Calculated properties

When TiVRu2Si4 (P4/mmm) (on the lattice of TiVNi2Si4) is calculated with HSE, the total magnetic moment per atom is 0.22 μ_B/atom.
We ran GGA-PBEsol on RbMgRhCl6 (P312) (remark: without LO-TO splitting) and found that its top zone-centre optical mode is 340 cm^-1.
When SrCaI4 (Cmmm) is calculated with LDA, the average volume per atom is 42.2 Å^3/atom.
When zinc-blende GaSb (F-43m) (+1% biaxial strain in the (001) plane) is calculated with optB86b-vdW, the average volume per atom is 29.6 Å^3/atom.
When MgHfBi (P4/nmm) is calculated with r²SCAN, the average volume per atom is 23.9 Å^3/atom.
When Ti3Cu (Fm-3m) is calculated with r²SCAN+SOC (remark: doubtful: the cells may be in different spin or electronic states, so their differences needn't come from the stated change), the total magnetic moment per atom is 1.15 μ_B/atom.
We ran r²SCAN+rVV10 on VTiTaO6 (P42nm) and found that its total magnetic moment per atom is 0.22 μ_B/atom.
We ran LDA on In2Te (C2/m) (-1.5% biaxial strain in the (001) plane) and found that its computed band gap is 0.00 eV.
When Al2PSb (Cm) (on the lattice of Ga2PSb) is calculated with HSE, the computed E_g (direct) is 1.504 eV.
We ran GGA-PBEsol on Cd3Zn3SeTe5 (P3m1) (+1% uniaxial strain along [0001]) (remark: without LO-TO splitting) and found that its top zone-centre optical mode is 214 cm^-1.
We ran LDA on Fe6Co4NiPd (C2/m) and found that its total magnetic moment per atom is 1.91 μ_B/atom.
When LuScB4 (Pmmm) is calculated with GGA-PBEsol, the electronic density of states near the Fermi level (within about 0.4 eV) is 0.292 states/eV per atom and the E_mix (ref. ScB2 and LuB2, both P6/mmm) is 7.757 meV atom⁻¹.
We ran r²SCAN on Ga4As3Sb (R3m) and found that its unit-cell parameter a is 4.093 Å, its lattice constant c is 40.11 Å, its density is 5.354 g/cm^3 and its avg. NN distance r_NN is 2.473 Å.
When TiNb2CN2 (P3m1) is calculated with AM05, the total magnetic moment per atom is 0.04 μ_B/atom.
When Cs3TaS2Se2 (Fmm2) (+2% biaxial strain in the (001) plane) is calculated with HSE (remark: without LO-TO splitting), the top zone-centre optical mode is 436 cm^-1.
When HfTi2Ru (P4/mmm) is calculated with WC+SOC, the electronic density of states near the Fermi level (within about 0.2 eV) is 1.092 states/eV per atom and the average electron speed at the Fermi level is 2.874 10⁵ m/s.